First-principles data

Task: estimate the rev-vdW-DF2 result for Mo((CH3)3CN)(NH) adsorbed on Mo/N-terminated β-Mo2N(001) (remark: the program warned about an electronic state).
Answer: shortest bond from adsorbate Mo to surface Mo 2.66 Å, shortest bond from adsorbate N to surface Mo 2.07 Å, C-C bond length within the adsorbate 1.54 Å, longest Mo-N bond length within the adsorbate 1.92 Å and C-N bond length within the adsorbate 1.46 Å

Task: estimate the rev-vdW-DF2 result for MoF adsorbed on Mo(110) precovered with 3.6 F per nm² (1.12 nm² cell).
Answer: shortest bond from adsorbate Mo to surface Mo 2.47 Å and Mo-F bond length within the adsorbate 1.89 Å